LDA on r2SCAN+rVV10 geometries predicts that N substituting for O at the 180° domain wall on (010) in ferroelectric orthorhombic (Pca2_1) HfO2 (with the tetragonal pattern kept and the polar layers in register, at -1% biaxial strain across the polar axis, charge -1, defect at (0.25, 0.25, 0.25) of the non-polar parent's cell, 4-fold O site, one defect per 53 Å² of wall, wall moving with oxygen staying in its cation tetrahedron) (remark: not checked against measurements) has an energy barrier for moving the defect-free domain wall over the same wall area of 0.128 eV.